- hexagonal ReW<sub>2</sub>C<sub>3</sub> (P-62c, no. 190): GGA-PBEsol modulus of elasticity in shear 304 GPa, elastic modulus (E) 736 GPa
- 1T-zirconium ditelluride: r2SCAN+D4 modulus of elasticity in shear 18 GPa, elastic modulus (E) 43 GPa